substitutionally W-doped Zn₂SnO₄ (P₄₁₂₂) (25% of Sn sites, 3.1×10²¹ cm⁻³), neutral dopants on a regular lattice, r2SCAN cell of the dopant-free crystal, SOC off / LAK on r2SCAN geometries (remark: not checked against measurements; dopant states pin the Fermi level, so the carrier count is an estimate) / EF − EC (rigid-band approximation, undoped host at the same electron concentration) 0.213 eV / N(EF) of the undoped host with rigid bands filled to the same electron concentration 4.6e+20 per eV per cm³
the reaction CH3CH(CH3)OH* → CH3CH(CH2)OH* + H* on Mo(110) precovered with 2.9 (CH3)3CN per nm², 1.75 nm² cell / rev-vdW-DF2 (remark: this method missed its lab check on clean surfaces' barriers; the clean surface's cell may differ in width) / change in transition-state energy from the clean surface, with both energies relative to the gas 0.65 eV
amorphous phase of InGaZnO₄ (3 K/ps quench), In atom (with a share of the trapped electrons; neighbours O at 2.24, 2.29 and 2.39 Å; nearest metal Zn at 3.03 Å; 4.14 Å from the defect) at interstitial H (charge -1; as a hydroxyl; nearest metals Ga at 2.4 Å, Ga at 2.4 Å, Zn at 2.6 Å, Ga at 3.2 Å and Ga at 3.3 Å) / HSE06 ΔSCF on r2SCAN geometries (remark: not checked against measurements; a learned potential made the glass; it may ionize in a larger cell; metals trap two of the electrons, and in HSE06 such forms are almost never as stable as charge +1; without the cell's charged background, about 0.2 eV higher per unit of positive charge) / EB(In 3d) − ⟨EB(In 3d, defect-free film)⟩ -0.98 eV
a single F adatom on bare MgO(100) / HSE06//r2SCAN+rVV10 (remark: the same calculation in r2SCAN+rVV10 missed its lab check on barriers) / hopping barrier along the easiest diffusion direction 0.009 eV